Computed values

zinc-blende cadmium sulfide, under +3% shear between [110] and [001] | DFT (PBEsol) | strain energy per atom 1.820 meV atom⁻¹ | stress in shear 0.783 GPa
N6Ta5V (space group P-6) | DFT (PBEsol) | G_H 189.7 GPa | aggregate Young's modulus Y (VRH) 474.6 GPa | second-order elastic constant C11 544.7 GPa | second-order elastic constant C12 225.7 GPa | second-order elastic constant C13 157.1 GPa | second-order elastic constant C33 695.5 GPa
As3CuTi2 (space group P-4m2), keeping the CuHf2As3 lattice | DFT (r2SCAN) (remark: without LO-TO splitting) | highest phonon wavenumber at q = 0 (without LO–TO splitting) 234 1/cm
FrInTe2 (space group P63/mmc) | WC | computed minimum direct energy gap 0.531 eV
CsBa2O6I (space group R3) | DFT (r2SCAN) | highest phonon frequency at q = 0 for the cell used in the calculation 688.6 1/cm
La2SbSe (space group R-3m), keeping the La2AsSe lattice | DFT (r2SCAN) | resistivity ρ at 300 K 23.3 micro-ohm cm
CrMo3Ru2 (space group R-3m), +2.4% biaxial strain in the (11-20) plane | AM05 | electronic DOS in a window of about ±0.2 eV centered on the Fermi energy 0.742 states/eV per atom | strain energy per atom 23.26 meV atom⁻¹ | average in-plane stress (tensile positive) 10.63 GPa
Ba2Cu2SSe2 (space group C2/m) | PET-OMAD-S (machine-learned potential) | bulk modulus 49 GPa
ordered Hg0.2Zn0.8Se0.2Te0.8 (space group Cm), (001)-plane biaxial strain: +0.75% | PET-OMAD-S (machine-learned potential) | volume per atom 28.1 A^3/atom
P3PbSbSn2Zn (space group P1), +1% equibiaxial strain in (100), other strain components zero | GAM | lowest zone-centre optic mode frequency (negative when imaginary) 54.94 1/cm
As2B2BaO7 (space group R32) | hybrid DFT (HSE06) | computed minimum direct energy gap 5.426 eV
GaBNP (space group Pmc21) | hybrid DFT (HSE06) | formation energy per atom -0.33 eV per atom
Cs2F4Sr (space group I4/mmm), (001)-plane biaxial strain: -0.5% | BLYP | volume per atom 25.7 A^3/atom
Pt2Ta5 (space group I4/mmm) | DFT (PBEsol) | volume per atom 17.0 A^3/atom
ordered Mg0.4Cd0.6S0.6Te0.4 (space group R3m), [11-20] axis strained uniaxially by -0.8% | PET-OMat-S+D3(BJ) (machine-learned potential) | lowest zone-centre optic mode frequency (negative when imaginary) 20.03 1/cm
Co2Ta3W (space group Fmm2), (001)-plane biaxial strain: -0.75% | hybrid DFT (HSE06) | lowest zone-centre optic mode frequency (negative when imaginary) 81.83 1/cm